Within PBE, CuIn2 (I4/mmm) is found to have a cell length a of 3.183 angstrom, a c lattice constant of 12.51 angstrom, a density ρ of 7.677 g/cm³ and a ⟨d_NN⟩ of 2.873 angstrom.